Compound  Symmetry  Case  Functional  Remark  Result
hexagonal CaAuAs  P-6m2  +3% uniaxial deformation along [1-100]  HSE06 hybrid DFT  -  D(E) averaged from about 0.2 eV below to about 0.2 eV above EF 0.181 states/eV per atom; mean Fermi velocity ⟨vF⟩ 4.533 10⁵ m/s; E_strain 5.971 meV/atom; tension-positive uniaxial stress 2.560 GPa
rhombohedral In4AlN2Sb3  R3m  -  DFT (PBEsol)  doubtful  D(E) averaged from about 0.2 eV below to about 0.2 eV above EF 0.248 states/eV per atom
trigonal Mg2Y2LuIn  P-3m1  (0001)-plane biaxial strain: +0.75%  DFT (PBEsol)  -  D(E) averaged from about 0.2 eV below to about 0.2 eV above EF 0.836 states/eV per atom; E_strain 1.252 meV/atom; mean in-plane stress (negative in compression) 1.016 GPa
rhombohedral CrNiO3  R-3  -  r2SCAN meta-GGA  -  D(E) averaged from about 0.2 eV below to about 0.2 eV above EF 0.361 states/eV per atom; highest spin magnetic moment among all atomic sites 1.789 μ_B
tetragonal CaTiPt2Ge  I-4m2  -  DFT-LDA  -  D(E) averaged from about 0.2 eV below to about 0.2 eV above EF 0.700 states/eV per atom
tetragonal TiAg5  P4/mmm  at the lattice parameters of HfAg5  r²SCAN+rVV10  -  D(E) averaged from about 0.2 eV below to about 0.2 eV above EF 0.465 states/eV per atom; spin polarization around the Fermi energy 18.13 %; highest spin magnetic moment among all atomic sites 1.039 μ_B
Fe2SnGe  P4/mmm  -  HSE06 hybrid DFT  -  D(E) averaged from about 0.2 eV below to about 0.2 eV above EF 0.155 states/eV per atom
tetragonal TaPt  P4/mmm  -  SCAN  -  D(E) averaged from about 0.2 eV below to about 0.2 eV above EF 0.455 states/eV per atom; mean Fermi velocity ⟨vF⟩ 7.025 10⁵ m/s
trigonal Sn2GeSi  P3m1  (11-20)-plane biaxial strain: +1.5%  HSE06 hybrid DFT  -  D(E) averaged from about 0.2 eV below to about 0.2 eV above EF 0.130 states/eV per atom
Hf2ZrNi  P4/mmm  -  r2SCAN meta-GGA  -  D(E) averaged from about 0.2 eV below to about 0.2 eV above EF 0.869 states/eV per atom; mean Fermi velocity ⟨vF⟩ 3.181 10⁵ m/s; polarization-averaged intraband plasma energy 4.036 eV; in-plane Drude plasma frequency 4.135 eV; bare c-axis plasma frequency ωp,c 3.831 eV; orientationally averaged ρλ figure of merit 12.01 10⁻¹⁶ Ω m²
tetragonal Fe3SnAl2  P4/mmm  -  DFT (PBEsol)  -  D(E) averaged from about 0.2 eV below to about 0.2 eV above EF 0.924 states/eV per atom; spin polarization around the Fermi energy -54.88 %; modulus of rigidity (Hill average) 103.2 GPa; Young's modulus (Voigt–Reuss–Hill average) 261.0 GPa; elastic constant C11 287.4 GPa; elastic constant C12 126.0 GPa
CaNiAu  Imma  -  MS-PBEl  -  D(E) averaged from about 0.2 eV below to about 0.2 eV above EF 0.481 states/eV per atom
Sn3Te4  R-3m  -  rVV10  -  D(E) averaged from about 0.2 eV below to about 0.2 eV above EF 0.631 states/eV per atom
rhombohedral Zr2InAs  R3m  -  r²SCAN+SOC  -  D(E) averaged from about 0.2 eV below to about 0.2 eV above EF 0.507 states/eV per atom; mean Fermi velocity ⟨vF⟩ 3.909 10⁵ m/s
trigonal SrMgRh2Ge2  P-3m1  -  AM05  -  D(E) averaged from about 0.2 eV below to about 0.2 eV above EF 0.541 states/eV per atom
hexagonal Co4PtNi  P6/mmm  under an applied pressure of 6 GPa  DFT-LDA  -  D(E) averaged from about 0.2 eV below to about 0.2 eV above EF 1.178 states/eV per atom; spin polarization around the Fermi energy -76.70 %; highest spin magnetic moment among all atomic sites 1.692 μ_B